Simulation summary

With r²SCAN, we obtain for Pd₃Se₄ (Fd3̄m, #227) (on the lattice of Mn3Se4) an electronic density of states near the Fermi level (within about 0.4 eV) of 0.520 states/eV per atom, a shear modulus (VRH average) of 17.23 GPa, a Young's modulus (Voigt–Reuss–Hill average) of 47.93 GPa, a second-order elastic constant C11 of 93.25 GPa, a second-order elastic constant C12 of 62.77 GPa and a second-order elastic constant C44 of 18.71 GPa. Calculations on C6H6N2O2Te (P-1) (+2% biaxial strain in the (001) plane, other dimensions held) with HSE06+D3(BJ) yield a computed lowest direct band-gap energy E_dir of 3.115 eV and a hole conductivity effective mass (directional harmonic mean) of 2.309 mₑ. Calculations on Ir3CuAl6 (P3m1) (+2% biaxial strain in the (0001) plane) with r²SCAN yield a cell length a of 4.247 angstrom, a unit cell dimension c of 10.12 angstrom, a ρ_calc of 8.426 g cm⁻³, a mean distance to the closest neighbouring atom of 2.492 angstrom, a minimum first-shell distance around Al of 2.423 angstrom and a maximum distance from Al to its first-shell neighbors of 3.214 angstrom. Calculations on Ba₆SnO₈ (Fm3̄m, #225) with r²SCAN yield a B0 of 79 GPa. With EAM (force field), we obtain for WPd₇ (I4/mmm, #139) (remark: without LO-TO splitting) a highest Γ-point phonon frequency of 205 cm-1. Calculations on Fe₂Ni₃Cu (P4/mmm, #123) (-1.5% biaxial strain in the (110) plane) with GGA-PBEsol yield a magnetic moment of 1.1 Bohr magnetons per atom. Calculations on Ni₅Sn (R32, #155) (spins alternating (10-10) planes) with GGA-PBEsol yield a magnetic moment of 0.0 Bohr magnetons per atom. With PBEsol+DMFT, we obtain for CoNiRu₆ (Cmmm, #65) a long-time d-shell moment in the paramagnet (maximum over sites) of 1.313 μ_B, a highest instantaneous on-site magnetic moment of the d electrons of 1.804 μ_B and a quasiparticle mass enhancement 1/Z of 2.175.